At the DFT (LDA) level, a 2D slab of Ge₄H shows an E_vac − E_CBM of 4.31 eV.